Simulation summary

compound, space group, system, functional, remark, largest shift of a host atom [Å]
Al3PO7, "R3m, #160", "neutral hydrogen interstitial defect (H_{i}), 33 atoms/cell", DFT-r2SCAN, -, 0.192
SnSi3C2Ge2, "Fmm2, #42", "neutral carbon vacancy defect (VC), 32 atoms/cell", DFT-r2SCAN, "doubtful: the cells may differ in a second way, such as a distortion that only some of them made, so their differences needn't come from the stated change", 0.527
HfZr3Ti4N4 (hafnium zirconium titanium nitride), "Pm, #6", "neutral native zirconium interstitial (Zr_{i}), 24 atoms/cell", DFT-r2SCAN, -, 2.534
Cs2CaCd2S4 (cesium calcium cadmium sulfide), "C2/m, #12", "neutral copper interstitial defect (Cu_{i}), 36 atoms/cell", DFT-r2SCAN, -, 0.486
TiSiC2, "P-4m2, #115", "neutral lithium interstitial defect (Li_{i}), 32 atoms/cell", DFT-r2SCAN, -, 0.100
GdCu2O4 (gadolinium copper oxide), "I41/a, #88", "neutral hydrogen interstitial defect (H_{i}), 28 atoms/cell", DFT-PBEsol, -, 0.172
Ta3B2As, P63/mmc, "neutral Ta interstitial, 36-atom cell", DFT-r2SCAN, -, 0.374
ScSe, P63/mmc, "neutral O interstitial, 36-atom cell", DFT-PBEsol, -, 0.503
Sc3TiN4 (scandium titanium nitride), "Cmmm, #65", "neutral native nitrogen interstitial (N_{i}), 32 atoms/cell", DFT-r2SCAN, -, 0.651
fcc Ir, Fm-3m, "neutral Ir interstitial, 27-atom cell", DFT-r2SCAN, -, 0.373
ZnCrPO5, "P-1, #2", "neutral lithium interstitial defect (Li_{i}), 32 atoms/cell", DFT-r2SCAN, -, 1.584
LiZnCl3 (lithium zinc chloride), "C2/m, #12", "neutral xenon interstitial defect (Xe_{i}), 30 atoms/cell", r²SCAN+D3(BJ), -, 2.055